First-principles data

Oxygen at the carbon position ($\mathrm{O_{C}}$) in 4H-SiC (site 2b at 1/3 2/3 0.44) was studied in hybrid DFT (HSE06) (remark: further charges may be stable), where its zero phonon line (hole capture at charge +1) equals 2.12 eV, its relaxation energy (hole capture at charge +1) equals 0.53 eV, its mean phonon energy (hole capture at charge +1) equals 69 meV, its lower bound on the Huang Rhys factor (hole capture at charge +1) equals 7.6, its classical barrier to nonradiative capture (hole capture at charge +1) equals 1.20 eV and its emission peak if radiative (hole capture at charge +1) equals 1.59 eV.
Within r²SCAN with HSE06 band edges, a tellurium-on-bismuth antisite ($\mathrm{Te_{Bi}}$) in Bi$_{2}$TeO$_{6}$ (P2$_{1}$/c) (remark: further charges may be stable) is found to have a zero phonon line (hole capture at charge -1) of 3.22 eV, a relaxation energy (hole capture at charge -1) of 0.66 eV, a mean phonon energy (hole capture at charge -1) of 67 meV, a classical barrier to nonradiative capture (hole capture at charge -1) of 2.46 eV, an emission peak if radiative (hole capture at charge -1) of 2.56 eV and an emission width at 300 K (hole capture at charge -1) of 0.54 eV.
Within r²SCAN with HSE06 band edges, N on O's site in Zn3Mo2O9 (P21/m) (site 2e at 0.34 0.25 0.74) is found to have a zero phonon line (electron capture at charge 0) of 2.86 eV, a relaxation energy (electron capture at charge 0) of 0.88 eV, a mean phonon energy (electron capture at charge 0) of 78 meV, a lower bound on the Huang Rhys factor (electron capture at charge 0) of 11.2, a classical barrier to nonradiative capture (electron capture at charge 0) of 1.12 eV and an emission peak if radiative (electron capture at charge 0) of 1.98 eV.
Phosphorus at the silicon position ($\mathrm{P_{Si}}$) in coesite (SiO$_{2}$) (C2/c) (site 8f at 0.22 0.41 0.46) was studied in r²SCAN with HSE06 band edges, where its zero phonon line (hole capture at charge -1) equals 5.65 eV, its relaxation energy (hole capture at charge -1) equals 3.06 eV, its mean phonon energy (hole capture at charge -1) equals 52 meV, its classical barrier to nonradiative capture (hole capture at charge -1) equals 0.55 eV, its emission peak if radiative (hole capture at charge -1) equals 2.59 eV and its emission width at 300 K (hole capture at charge -1) equals 1.07 eV.